hexagonal titanium cobalt silicide (TiCoSi) (P-62m) was studied in LDA, where its density of states within about 0.2 eV of the Fermi energy equals 0.724 states/eV per atom.

cubic Ta-Ni-Ga compound TaNiGa (F-43m) (-1% biaxial strain in the (001) plane) was studied in HSE06 (remark: without LO-TO splitting), where its highest optical phonon frequency at Γ equals 281 cm⁻¹.

Within r2SCAN, MgHgO2 (R-3m) (at 16 GPa) is found to have a cell volume per atom of 11.8 Å^3/atom.

Within PBEsol+DMFT, hexagonal tantalum vanadium boride (TaVB4) (P6/mmm) is found to have a largest screened d-shell local moment in the paramagnetic phase of 0.229 μ_B, a highest instantaneous on-site magnetic moment of the d electrons of 1.796 μ_B and a quasiparticle mass enhancement factor m*/mb of 1.174.

Within PBEsol, CrB4 (Immm) (-1.6% uniaxial strain along [100]) is found to have a density of states within about 0.2 eV of the Fermi energy of 0.085 states/eV per atom, an energy relative to the unstrained structure of 2.680 meV/atom and a σ (uniaxial, tension positive) of -7.619 GPa.

cubic magnesium indium niobium oxide (Mg4InNbO8) (F-43m) was studied in PBEsol, where its cell volume per atom equals 11.4 Å^3/atom.

Within OFR2, monoclinic Zn5MgS4Te2 (Cm) (remark: doubtful: it includes the strain energy of another functional's geometry) is found to have a formation energy of -0.81 eV/atom.

orthorhombic Cu2GeS2Te (Imm2) (+2% uniaxial strain along [010]) was studied in SevenNet-l3i5 (machine-learned potential) (remark: without LO-TO splitting), where its highest optical phonon frequency at Γ equals 311 cm⁻¹.

Within PBEsol, MgSc2In (Cmcm) is found to have a cell volume per atom of 21.8 Å^3/atom.

rhombohedral Ca4As2BrI (R-3m) (+1.5% shear strain between [11-20] and [1-100]) was studied in r2SCAN, where its energy relative to the unstrained structure equals 0.539 meV/atom and its shearing stress (τ) equals 0.388 GPa.

Within LDA, Sn2O3 (C2/m) (+2% biaxial strain in the (001) plane, other dimensions held) is found to have an energy relative to the unstrained structure of 6.619 meV/atom and a mean in-plane stress σ∥ (positive = tensile) of 3.398 GPa.

orthorhombic lanthanum ruthenium boride (LaRu2B2) (Fddd) was studied in TM, where its calculated band gap equals 0.00 eV.